orthorhombic HfNb3Pd3Ti3Zr2 (Cmm2); DFT (PBEsol); polycrystalline longitudinal sound velocity 5.005 km/s; polycrystalline shear wave velocity 2.440 km/s; Debye temperature (elastic) 315.7 K
half-Heusler BiHfRh; DFT (PBEsol); E_form -0.66 eV/atom
Cu2AuIn2 (P3m1); DFT-LDA; DOS within ~0.2 eV of E_F 0.260 states/eV per atom
cubic IrScSn (F-43m); rev-vdW-DF2; single-crystal elastic constant C44 30.71 GPa; ν_H 0.367; polycrystalline longitudinal sound velocity 4.282 km/s; polycrystalline shear wave velocity 1.964 km/s; Debye temperature (elastic) 237.8 K
orthorhombic P2SiZn (Pna21); r2SCAN meta-GGA; volume 18.9 Å³/atom
monoclinic Al2S3 (C2/m), -3% equibiaxial strain in (001), other strain components zero; r²SCAN+D3(BJ); energy difference ΔE with respect to the unstrained lattice 18.13 meV per atom; mean biaxial stress (tension positive) -4.622 GPa
orthorhombic C2NV3 (Immm), biaxial ε_∥ = +1.5%, (001) plane; MS-PBEl; computed electronic band gap 0.00 eV
tetragonal NbRu2Ti (P4/mmm), shear strain of +2.4% between the [100] and [001] directions; PET-OMAD-S (machine-learned potential) (remark: without LO-TO splitting); maximum zone-center phonon frequency (no LO-TO splitting) 253 cm-1